Calculated properties

Nb$_{3}$B$_{2}$ [P4/mbm, no. 127], Br at the B position, 1 out of 12
functional: BLYP
D(E) averaged from about 0.4 eV below to about 0.4 eV above E$_{F}$: 0.347 states/eV per atom